Relaxed structures from a DFT study of a regular Ge-O bond near the interface of GeO2 on Ge(001)

They can include metastable forms and reference structures, such as a clean host or a free molecule. Learned potentials proposed many of the starting structures, and made any amorphous part.

A reaction's end (Ge124H8O63), relaxed in r2SCAN:
195
Lattice="11.3532 0 0 0 11.3532 0 0.4811 -0.3806 28.5721" pbc="T T T"
O 5.004 4.823 0.105
H 4.358 9.264 0.06
O 5.786 0.552 0.6
O 3.162 2.815 0.819
O 8.576 8.218 0.785
H 11.145 5.412 1.013
Ge 7.212 1.358 1.314
Ge 2.029 7.429 1.279
Ge 9.759 9.463 1.306
Ge 1.969 1.64 1.441
Ge 4.28 4.019 1.509
Ge 10.181 4.345 1.529
Ge 3.864 9.157 1.485
Ge 7.451 7.101 1.657
Ge 8.604 11.178 2.648
Ge 2.942 5.625 2.742
Ge 0.194 8.388 2.651
Ge 3.055 11.168 2.702
Ge 0.181 2.738 2.757
Ge 5.917 2.781 2.828
Ge 5.735 8.344 2.858
Ge 8.743 5.585 3.023
Ge 10.071 1.25 4.088
Ge 1.524 9.868 4.146
Ge 4.491 1.246 4.154
Ge 1.553 4.187 4.192
Ge 7.188 9.848 4.17
Ge 7.261 4.158 4.315
Ge 4.396 6.895 4.275
Ge 10.219 7.035 4.263
Ge 3.023 2.714 5.53
Ge 8.709 2.677 5.601
Ge 2.961 8.41 5.578
Ge 8.679 8.446 5.567
Ge 0.115 11.243 5.589
Ge 5.814 5.533 5.711
Ge 0.202 5.572 5.683
Ge 5.854 11.245 5.656
Ge 1.572 1.321 6.966
Ge 10.105 4.126 7.03
Ge 7.274 7.014 7.009
Ge 4.403 9.81 7.015
Ge 10.069 9.833 7.043
Ge 7.286 1.296 7.057
Ge 4.397 4.088 7.065
Ge 1.608 6.992 7.073
Ge 2.98 -0.103 8.395
Ge 0.184 2.72 8.438
Ge 8.672 5.569 8.409
Ge 0.146 8.397 8.447
Ge 5.843 8.407 8.439
Ge 8.678 -0.114 8.492
Ge 5.848 2.699 8.463
Ge 3.011 5.551 8.481
Ge 4.394 1.286 9.849
Ge 7.266 4.163 9.837
Ge 1.591 9.823 9.828
Ge 10.127 1.307 9.877
Ge 1.579 4.128 9.893
Ge 4.452 6.976 9.876
Ge 10.075 6.966 9.862
Ge 7.241 9.817 9.895
Ge 8.705 2.775 11.243
Ge 0.196 -0.139 11.268
Ge 5.777 -0.128 11.283
Ge 3.017 2.707 11.305
Ge 5.852 5.539 11.29
Ge 11.495 5.553 11.281
Ge 3.021 8.425 11.254
Ge 8.665 8.381 11.299
Ge 7.206 1.38 12.573
Ge 1.591 6.997 12.633
Ge 1.617 1.243 12.712
Ge 4.427 4.146 12.733
Ge 10.103 4.144 12.742
Ge 7.238 6.955 12.723
Ge 10.134 9.799 12.681
Ge 4.383 9.82 12.766
Ge 8.632 -0.046 13.889
Ge 5.856 2.713 14.138
Ge 11.565 2.668 14.085
Ge 2.97 5.597 14.083
Ge 5.786 8.354 14.142
Ge 11.589 8.372 14.124
Ge 8.68 5.584 14.159
Ge 2.98 -0.133 14.262
Ge 7.321 9.842 15.308
Ge 10.062 1.233 15.386
Ge 1.63 4.105 15.481
Ge 4.507 1.255 15.624
Ge 7.266 4.148 15.571
Ge 10.185 6.944 15.557
Ge 4.28 7.014 15.619
Ge 1.561 9.757 15.732
Ge 9.175 8.923 16.569
Ge 10.89 10.744 16.728
Ge 8.949 2.867 16.806
Ge 6.026 -0.216 16.861
Ge 3.34 3.027 16.904
Ge 11.362 5.247 16.886
Ge 5.645 5.447 16.877
O 10.117 4.071 17.331
Ge 2.978 8.401 17.29
O 4.494 4.243 17.521
H 6.912 0.692 17.706
H 0.615 5.619 18.217
O 6.409 6.422 18.163
O 8.45 8.803 18.196
O 10.769 0.105 18.367
O 8.462 2.152 18.363
O 2.533 2.451 18.375
Ge 4.733 9.741 18.392
O 2.144 7.404 18.582
O 4.017 -0.242 19.263
O 10.724 7.442 19.325
H 7.628 10.858 19.528
O 6.717 3.896 19.568
O 5.517 8.728 19.629
O 1.152 9.712 19.643
Ge 6.376 7.211 19.729
Ge 9.243 8.342 19.681
Ge 8.232 3.03 19.849
Ge 0.999 7.974 19.794
Ge 11.109 10.742 19.915
Ge 2.601 2.961 20.043
H 7.208 10.91 20.136
O 9.614 4.032 20.19
O 3.83 4.171 20.297
O 1.103 3.762 20.409
O 7.98 7.426 20.445
O 9.808 9.748 20.57
Ge 5.49 4.423 20.723
Ge 3.973 0.248 20.926
O 5.627 6.151 20.919
O 11.521 0.692 20.962
O 2.842 1.564 21.059
O 8.028 1.962 21.216
Ge 10.962 3.9 21.293
O 5.575 0.748 21.41
O 1.275 7.586 21.478
O 3.508 10.235 21.895
O 10.911 5.426 22.094
Ge 6.556 1.972 22.166
O 5.864 3.581 22.213
Ge 11.246 1.081 22.641
O 10.718 2.739 22.566
O 5.701 8.435 22.587
Ge 0.447 6.734 22.781
O 10.043 -0.001 23.237
Ge 4.43 9.513 23.186
O 3.403 2.82 23.602
O 10.47 7.566 23.614
O 1.286 0.959 23.695
O 7.723 6.442 23.703
O 6.965 1.574 23.797
Ge 6.133 7.196 23.779
O 1.724 6.254 23.882
H 3.911 3.544 23.987
O 4.69 6.158 23.962
O 3.232 8.638 24.109
O 5.022 10.84 24.163
Ge 3.201 6.948 24.55
Ge 2.101 2.221 24.593
Ge 9.258 6.737 24.606
O 7.918 10.38 24.626
Ge 6.554 0.122 24.67
Ge 9.524 -0.264 24.893
O 0.993 3.537 24.88
O 10.051 5.251 25.1
O 6.044 8.248 25.19
O 10.477 9.791 25.549
H 9.517 0.988 25.744
O 2.808 1.509 26.024
Ge 11.243 4.309 25.975
O 8.754 7.638 26.036
O 6.411 0.68 26.322
O 3.095 6.714 26.282
Ge 7.11 8.015 26.541
O 1.702 10.178 26.474
O 10.384 3.006 26.788
O 11.804 7.724 26.89
Ge 11.523 9.443 26.877
Ge 2.655 0.142 27.083
O 0.867 5.103 27.203
O 6.405 6.602 27.28
Ge 1.737 6.632 27.417
O 6.923 9.454 27.52
O 4.193 10.755 27.481
O 8.12 4.343 27.65
Ge 5.933 10.924 27.573
Ge 9.357 3.216 28.208
Ge 6.951 5.402 28.439
O 10.805 9.908 28.41
O 1.773 0.643 28.508
O 8.602 1.642 28.512

A reaction's end (Ge124H8O63), relaxed in r2SCAN:
195
Lattice="11.3532 0 0 0 11.3532 0 0.4811 -0.3806 28.5721" pbc="T T T"
H 4.412 9.293 0.047
O 5.018 4.872 0.074
O 5.818 0.581 0.528
O 8.599 8.242 0.748
O 3.178 2.844 0.79
H 11.172 5.464 1.015
Ge 7.211 1.374 1.315
Ge 2.057 7.466 1.26
Ge 9.79 9.486 1.259
Ge 2 1.667 1.44
Ge 4.295 4.053 1.474
Ge 10.212 4.401 1.544
Ge 3.896 9.195 1.466
Ge 7.472 7.136 1.635
Ge 0.215 8.42 2.625
Ge 8.627 11.195 2.616
Ge 0.204 2.772 2.741
Ge 2.962 5.655 2.715
Ge 3.086 11.201 2.697
Ge 5.92 2.81 2.807
Ge 5.759 8.375 2.843
Ge 8.758 5.63 3.019
Ge 4.512 1.278 4.148
Ge 10.089 1.277 4.057
Ge 1.545 9.896 4.12
Ge 1.578 4.218 4.173
Ge 4.414 6.921 4.248
Ge 10.24 7.078 4.249
Ge 7.217 9.876 4.152
Ge 7.275 4.185 4.288
Ge 3.042 2.745 5.514
Ge 2.979 8.437 5.55
Ge 8.726 2.704 5.57
Ge 8.701 8.479 5.556
Ge 0.133 11.271 5.557
Ge 5.882 11.275 5.638
Ge 0.222 5.604 5.659
Ge 5.828 5.558 5.682
Ge 1.587 1.346 6.935
Ge 7.308 1.331 7.037
Ge 4.415 4.12 7.044
Ge 10.119 4.156 6.998
Ge 1.626 7.024 7.049
Ge 7.285 7.038 6.978
Ge 4.419 9.837 6.983
Ge 10.093 9.871 7.022
Ge 2.993 -0.079 8.363
Ge 0.197 2.744 8.399
Ge 5.866 2.732 8.44
Ge 8.678 5.594 8.377
Ge 0.164 8.429 8.424
Ge 5.856 8.432 8.405
Ge 8.701 -0.078 8.468
Ge 3.029 5.584 8.454
Ge 4.41 1.311 9.811
Ge 1.59 4.154 9.845
Ge 7.28 4.194 9.821
Ge 10.072 7.002 9.821
Ge 1.609 9.852 9.807
Ge 10.146 1.346 9.854
Ge 4.468 7.007 9.851
Ge 7.259 9.842 9.851
Ge 0.203 -0.112 11.241
Ge 5.802 -0.105 11.234
Ge 8.722 2.807 11.226
Ge 11.485 5.572 11.214
Ge 3.04 8.453 11.233
Ge 3.029 2.736 11.253
Ge 5.87 5.58 11.272
Ge 8.667 8.414 11.272
Ge 7.237 1.381 12.538
Ge 1.567 7.009 12.554
Ge 1.631 1.28 12.661
Ge 4.439 4.165 12.684
Ge 10.107 4.2 12.718
Ge 7.247 7.001 12.723
Ge 4.433 9.848 12.727
Ge 10.129 9.833 12.656
Ge 8.63 -0.035 13.908
Ge 11.562 2.699 14.027
Ge 2.932 5.603 13.987
Ge 5.892 2.731 14.071
Ge 11.572 8.374 14.054
Ge 3.025 -0.093 14.176
Ge 8.697 5.647 14.167
Ge 5.81 8.404 14.166
Ge 10.066 1.296 15.357
Ge 1.611 4.13 15.417
Ge 7.363 9.87 15.401
Ge 7.271 4.167 15.527
Ge 4.199 7.022 15.518
Ge 4.545 1.286 15.551
Ge 10.19 7.033 15.593
Ge 1.575 9.787 15.556
Ge 5.557 5.438 16.726
Ge 9.258 9.038 16.721
Ge 11.046 10.864 16.657
Ge 8.98 2.94 16.803
Ge 3.335 3.027 16.792
Ge 6.002 -0.166 16.892
Ge 11.388 5.302 16.853
Ge 2.899 8.45 17.195
O 10.111 4.174 17.35
O 4.436 4.266 17.48
H 6.843 0.706 17.825
O 6.278 6.547 17.915
O 11.547 0.361 18.133
H 0.727 5.664 18.145
O 2.587 2.28 18.204
Ge 4.659 9.739 18.325
O 8.536 2.199 18.36
O 8.531 8.932 18.352
O 1.948 7.673 18.55
H 0.727 -0.23 18.691
O 3.768 10.972 19.228
O 6.662 3.949 19.436
O 10.583 7.237 19.389
O 5.531 8.768 19.542
Ge 6.172 7.143 19.552
Ge 8.149 3.064 19.828
Ge 0.782 7.983 19.822
Ge 9.073 8.066 19.776
Ge 2.432 2.78 19.86
O 0.528 9.717 19.929
O 0.944 3.674 20.016
H 9.976 0.283 20.098
O 3.71 3.872 20.275
O 7.775 7.023 20.254
O 9.475 4.077 20.354
Ge 5.336 4.377 20.537
O 5.197 6.112 20.574
Ge 3.754 0.188 20.871
O 2.438 1.352 20.886
Ge 10.532 10.467 20.859
O 7.818 1.893 21.082
O 9.372 9.163 21.092
O 5.285 0.938 21.232
Ge 10.98 3.704 21.165
O 1.245 7.339 21.385
O 10.866 2.148 21.916
O 3.49 10.139 21.861
Ge 6.364 2.03 22.059
O 5.847 3.704 22.072
O 11.219 4.95 22.339
O 11.158 10.775 22.446
O 5.711 8.317 22.521
Ge 0.514 6.508 22.75
Ge 4.476 9.446 23.118
Ge 11.32 1.005 23.15
O 10.504 7.35 23.502
O 1.614 1.056 23.71
O 6.772 1.674 23.693
O 3.584 2.967 23.741
O 7.754 6.368 23.707
Ge 6.186 7.159 23.779
O 1.808 6.21 23.893
O 4.761 6.117 24.02
O 5.121 10.8 24.008
H 4.072 3.723 24.091
O 3.317 8.608 24.12
O 10.197 1.172 24.464
O 8.076 10.608 24.481
Ge 6.593 0.178 24.559
Ge 9.298 6.66 24.589
Ge 3.262 6.922 24.562
Ge 2.279 2.327 24.695
O 0.991 3.5 24.868
O 6.165 8.297 25.123
O 10.033 5.189 25.187
Ge 9.467 -0.116 25.41
O 10.572 9.878 25.486
Ge 11.283 4.276 26.006
O 8.839 7.671 25.965
O 6.41 0.691 26.226
O 2.919 1.617 26.159
O 3.167 6.7 26.296
O 1.768 10.226 26.43
Ge 7.199 8.037 26.496
H 9.088 0.432 26.757
O 0.534 7.736 26.8
Ge 11.6 9.453 26.816
O 10.458 2.994 26.872
Ge 2.722 0.161 27.092
O 0.931 5.104 27.195
O 6.474 6.631 27.227
Ge 1.786 6.64 27.401
O 7.026 9.501 27.442
O 4.252 10.726 27.424
Ge 5.986 10.942 27.502
O 8.147 4.362 27.647
Ge 9.389 3.261 28.242
O 10.854 9.892 28.349
Ge 6.978 5.435 28.415
O 1.829 0.584 28.535
O 8.63 1.694 28.557

A reaction's end (Ge124H8O63), relaxed in r2SCAN:
195
Lattice="11.3532 0 0 0 11.3532 0 0.4811 -0.3806 28.5721" pbc="T T T"
O 5.001 4.82 0.106
H 4.341 9.271 0.054
O 5.784 0.561 0.593
O 3.157 2.817 0.82
O 8.571 8.219 0.784
H 11.14 5.416 1.015
Ge 7.21 1.36 1.313
Ge 2.027 7.425 1.28
Ge 9.756 9.461 1.309
Ge 1.962 1.641 1.435
Ge 4.276 4.018 1.511
Ge 10.176 4.348 1.527
Ge 3.857 9.157 1.482
Ge 7.446 7.101 1.655
Ge 8.598 11.177 2.647
Ge 2.937 5.623 2.743
Ge 0.188 8.383 2.651
Ge 3.045 11.167 2.698
Ge 0.173 2.738 2.753
Ge 5.911 2.779 2.829
Ge 5.728 8.344 2.853
Ge 8.736 5.584 3.022
Ge 10.064 1.25 4.085
Ge 1.516 9.866 4.143
Ge 4.482 1.244 4.152
Ge 1.546 4.186 4.19
Ge 7.18 9.848 4.167
Ge 7.254 4.158 4.315
Ge 4.39 6.896 4.273
Ge 10.211 7.033 4.263
Ge 3.014 2.712 5.529
Ge 8.701 2.675 5.598
Ge 2.953 8.409 5.576
Ge 8.67 8.445 5.565
Ge 0.105 11.241 5.585
Ge 5.805 5.533 5.709
Ge 0.194 5.57 5.682
Ge 5.845 11.243 5.655
Ge 1.562 1.318 6.962
Ge 10.095 4.123 7.027
Ge 7.264 7.014 7.007
Ge 4.392 9.809 7.013
Ge 10.059 9.832 7.041
Ge 7.278 1.295 7.055
Ge 4.389 4.088 7.064
Ge 1.6 6.991 7.071
Ge 2.969 -0.104 8.392
Ge 0.172 2.714 8.434
Ge 8.662 5.567 8.406
Ge 5.83 8.404 8.437
Ge 11.489 8.397 8.444
Ge 5.84 2.698 8.461
Ge 3.001 5.55 8.48
Ge 8.669 11.238 8.491
Ge 4.383 1.286 9.845
Ge 7.255 4.164 9.836
Ge 1.578 9.824 9.826
Ge 10.115 1.306 9.88
Ge 1.57 4.12 9.886
Ge 4.44 6.975 9.878
Ge 10.065 6.963 9.856
Ge 7.226 9.817 9.89
Ge 8.691 2.775 11.244
Ge 5.763 -0.128 11.28
Ge 11.541 -0.138 11.271
Ge 3.007 2.704 11.303
Ge 5.84 5.537 11.29
Ge 11.484 5.543 11.27
Ge 3.006 8.427 11.254
Ge 8.649 8.377 11.289
Ge 7.185 1.384 12.573
Ge 1.578 6.984 12.62
Ge 1.617 1.24 12.718
Ge 4.414 4.143 12.735
Ge 10.095 4.143 12.74
Ge 7.225 6.956 12.721
Ge 10.115 9.794 12.667
Ge 4.367 9.826 12.766
Ge 8.617 -0.047 13.873
Ge 11.564 2.671 14.084
Ge 2.963 5.6 14.081
Ge 11.559 8.349 14.096
Ge 5.768 8.356 14.136
Ge 5.833 2.709 14.151
Ge 8.666 5.581 14.152
Ge 2.974 -0.133 14.282
Ge 7.298 9.851 15.294
Ge 10.053 1.227 15.365
Ge 1.624 4.118 15.484
Ge 7.254 4.152 15.566
Ge 10.16 6.943 15.555
Ge 4.269 7.018 15.623
Ge 4.496 1.267 15.671
Ge 1.522 9.721 15.694
Ge 9.135 8.921 16.56
Ge 10.857 10.722 16.7
Ge 8.942 2.863 16.782
Ge 3.329 3.072 16.942
Ge 11.347 5.256 16.885
Ge 5.653 5.467 16.885
Ge 6.027 11.126 16.885
H 2.011 0.308 17.316
O 10.104 4.071 17.309
Ge 2.948 8.404 17.287
O 4.512 4.264 17.541
H 6.928 0.613 17.788
H 2.411 0.259 17.942
H 0.577 5.631 18.227
O 6.397 6.438 18.183
O 8.394 8.822 18.183
O 10.779 0.118 18.326
O 8.466 2.147 18.34
O 2.461 2.636 18.426
Ge 4.724 9.724 18.392
O 2.112 7.435 18.597
O 4.039 -0.245 19.272
O 10.695 7.515 19.32
O 6.796 3.929 19.59
O 5.523 8.743 19.645
Ge 9.21 8.406 19.669
O 1.126 9.753 19.706
Ge 8.292 3.019 19.834
Ge 6.382 7.224 19.751
Ge 0.971 8.012 19.809
Ge 11.078 10.796 19.899
Ge 2.64 3.02 20.116
O 9.705 3.982 20.159
O 3.913 4.182 20.337
O 7.984 7.464 20.457
O 9.725 9.851 20.522
O 1.196 3.838 20.622
Ge 5.571 4.427 20.758
Ge 4.013 0.253 20.934
O 11.481 0.761 20.936
O 5.682 6.156 20.964
O 2.878 1.566 21.05
O 8.085 1.919 21.176
O 5.632 0.732 21.374
Ge 10.974 3.909 21.355
O 1.244 7.579 21.481
O 3.524 10.248 21.901
Ge 6.625 1.935 22.144
O 10.844 5.443 22.137
O 5.949 3.552 22.227
Ge 11.235 1.092 22.637
O 10.676 2.743 22.613
O 5.704 8.432 22.589
Ge 0.421 6.742 22.794
O 10.071 -0.036 23.229
Ge 4.438 9.513 23.19
O 3.408 2.84 23.594
O 10.459 7.587 23.636
O 1.297 0.975 23.661
O 7.718 6.435 23.713
O 7.032 1.53 23.774
Ge 6.128 7.19 23.779
O 1.711 6.262 23.884
H 3.923 3.549 23.999
O 4.681 6.156 23.958
O 3.233 8.64 24.106
O 5.039 10.843 24.157
Ge 3.193 6.949 24.546
Ge 2.104 2.229 24.577
Ge 9.251 6.74 24.617
O 7.938 10.349 24.631
Ge 6.581 0.101 24.663
Ge 9.541 -0.284 24.886
O 0.993 3.54 24.875
O 10.053 5.258 25.11
O 6.036 8.244 25.19
O 10.488 9.78 25.559
H 9.529 0.98 25.72
O 2.808 1.505 26.004
Ge 11.245 4.309 25.976
O 8.744 7.634 26.049
O 6.432 0.674 26.31
O 3.093 6.715 26.279
Ge 7.099 8.013 26.544
O 1.71 10.173 26.479
O 10.382 3.006 26.785
O 0.452 7.719 26.907
Ge 11.531 9.439 26.888
Ge 2.657 0.147 27.074
O 0.873 5.096 27.204
O 6.391 6.601 27.284
Ge 1.741 6.625 27.42
O 6.913 9.452 27.522
O 4.197 10.769 27.471
O 8.114 4.342 27.645
Ge 5.937 10.931 27.566
Ge 9.354 3.219 28.204
Ge 6.946 5.401 28.438
O 10.812 9.911 28.418
O 1.771 0.655 28.495
O 8.603 1.644 28.512

A reaction's end (Ge124H8O63), relaxed in r2SCAN:
195
Lattice="11.3532 0 0 0 11.3532 0 0.4811 -0.3806 28.5721" pbc="T T T"
O 1.315 0.944 0.009
O 8.123 2.076 0.011
O 4.984 4.852 0.109
H 4.363 9.291 0.078
O 5.792 0.577 0.564
O 3.142 2.828 0.833
O 8.57 8.23 0.78
H 11.137 5.464 1.055
Ge 7.188 1.371 1.342
Ge 2.038 7.449 1.298
Ge 9.767 9.468 1.296
Ge 1.96 1.655 1.482
Ge 4.263 4.036 1.51
Ge 3.861 9.187 1.5
Ge 10.174 4.396 1.567
Ge 7.438 7.124 1.661
Ge 8.597 11.184 2.638
Ge 0.186 8.398 2.657
Ge 3.046 11.188 2.733
Ge 0.162 2.765 2.769
Ge 5.889 2.795 2.839
Ge 2.933 5.64 2.751
Ge 5.725 8.364 2.866
Ge 8.72 5.617 3.046
Ge 10.049 1.267 4.082
Ge 4.475 1.266 4.176
Ge 1.537 4.209 4.199
Ge 1.504 9.882 4.152
Ge 7.179 9.868 4.17
Ge 7.237 4.175 4.318
Ge 4.381 6.912 4.278
Ge 10.201 7.062 4.275
Ge 2.999 2.733 5.536
Ge 8.684 2.691 5.596
Ge 2.939 8.423 5.577
Ge 8.658 8.469 5.571
Ge 11.44 11.26 5.582
Ge 5.789 5.548 5.711
Ge 0.18 5.59 5.685
Ge 5.842 11.26 5.66
Ge 1.539 1.339 6.955
Ge 10.076 4.143 7.022
Ge 7.244 7.033 7
Ge 4.376 9.828 7.006
Ge 10.04 9.858 7.039
Ge 7.263 1.316 7.058
Ge 4.369 4.109 7.063
Ge 1.581 7.013 7.071
Ge 2.942 -0.088 8.377
Ge 0.151 2.733 8.425
Ge 8.636 5.586 8.394
Ge 5.809 8.42 8.427
Ge 11.463 8.418 8.436
Ge 8.649 -0.097 8.489
Ge 5.817 2.717 8.454
Ge 2.979 5.569 8.474
Ge 4.352 1.303 9.822
Ge 7.228 4.186 9.823
Ge 10.03 6.988 9.841
Ge 1.55 9.843 9.813
Ge 10.095 1.326 9.867
Ge 1.542 4.145 9.874
Ge 4.415 6.995 9.866
Ge 7.202 9.83 9.88
Ge 5.724 -0.118 11.248
Ge 8.665 2.792 11.218
Ge 11.445 5.569 11.246
Ge 2.972 8.44 11.233
Ge 11.51 -0.122 11.258
Ge 2.983 2.726 11.28
Ge 5.812 5.558 11.278
Ge 8.618 8.394 11.287
Ge 7.15 1.394 12.521
Ge 1.531 7.008 12.597
Ge 1.585 1.268 12.685
Ge 4.385 4.163 12.715
Ge 10.056 4.169 12.708
Ge 7.187 6.972 12.72
Ge 4.331 9.838 12.735
Ge 10.083 9.817 12.662
Ge 8.554 -0.032 13.844
Ge 11.525 2.701 14.038
Ge 2.901 5.607 14.042
Ge 5.822 2.718 14.101
Ge 8.634 5.59 14.142
Ge 5.711 8.371 14.123
Ge 11.533 8.378 14.093
Ge 2.946 -0.106 14.232
Ge 10.002 1.269 15.297
Ge 7.248 9.861 15.278
Ge 1.575 4.124 15.46
Ge 10.128 6.956 15.537
Ge 4.485 1.272 15.598
Ge 7.213 4.15 15.551
Ge 4.176 7.032 15.582
Ge 1.507 9.787 15.669
Ge 9.089 8.926 16.527
Ge 10.801 10.729 16.576
Ge 8.937 2.896 16.78
Ge 5.558 5.455 16.795
Ge 5.987 -0.197 16.865
Ge 3.296 3.03 16.856
Ge 11.326 5.29 16.872
O 10.081 4.113 17.331
Ge 2.886 8.461 17.264
O 4.427 4.261 17.5
H 6.883 0.667 17.752
O 6.357 6.464 18.021
H 0.584 5.703 18.192
O 8.366 8.924 18.159
O 10.681 -0.061 18.27
H 9.992 0.625 18.334
O 2.489 2.372 18.288
O 8.646 2.09 18.366
Ge 4.67 9.748 18.354
O 1.994 7.623 18.605
O 3.887 11.059 19.243
O 10.606 7.552 19.312
O 6.796 3.869 19.454
Ge 6.29 7.187 19.616
O 5.487 8.74 19.569
Ge 9.102 8.406 19.66
Ge 8.27 2.969 19.849
Ge 0.851 8.079 19.864
Ge 2.537 2.835 19.97
O 0.877 9.809 20.049
H 10.746 0.794 20.34
O 1.091 3.752 20.278
O 3.881 3.888 20.256
O 9.616 3.965 20.33
O 7.89 7.336 20.317
Ge 5.51 4.355 20.582
O 5.458 6.089 20.703
O 9.429 9.729 20.727
Ge 10.892 10.724 20.772
Ge 3.835 0.191 20.91
O 2.563 1.399 20.979
O 7.938 1.809 21.109
O 5.391 0.872 21.3
Ge 11.043 3.718 21.32
O 1.204 7.32 21.403
O 3.525 10.136 21.873
Ge 6.487 1.964 22.092
O 5.981 3.641 22.107
O 10.9 2.251 22.203
O 11.066 5.058 22.405
O 11.231 10.782 22.5
O 5.716 8.325 22.557
Ge 0.468 6.568 22.802
Ge 4.481 9.45 23.157
Ge 11.362 0.966 23.291
O 10.474 7.428 23.569
O 6.876 1.619 23.733
O 7.744 6.367 23.745
O 1.664 1.044 23.834
O 3.608 3.004 23.824
Ge 6.17 7.147 23.801
O 1.774 6.236 23.926
O 4.736 6.11 24.024
O 3.307 8.611 24.143
O 5.119 10.801 24.058
H 4.083 3.77 24.17
Ge 6.609 0.142 24.608
O 10.228 1.092 24.598
Ge 9.28 6.682 24.635
Ge 3.246 6.924 24.583
O 8.066 10.531 24.566
Ge 2.304 2.356 24.775
O 0.997 3.517 24.911
O 10.045 5.226 25.235
O 6.121 8.272 25.158
Ge 9.457 -0.2 25.495
O 10.555 9.791 25.547
Ge 11.28 4.288 26.044
O 8.792 7.652 26.03
O 6.404 0.681 26.266
O 2.925 1.667 26.261
O 3.17 6.679 26.317
O 1.742 10.261 26.446
Ge 7.148 8.021 26.537
H 9.07 0.33 26.848
O 10.436 3.007 26.896
O 0.561 7.724 26.861
Ge 11.613 9.435 26.869
Ge 2.703 0.179 27.135
O 0.934 5.09 27.246
O 6.415 6.622 27.273
Ge 1.806 6.616 27.442
O 6.976 9.482 27.488
O 4.226 10.727 27.46
Ge 5.959 10.938 27.538
O 8.109 4.357 27.666
Ge 9.358 3.263 28.259
Ge 6.939 5.421 28.445
O 10.863 9.875 28.401
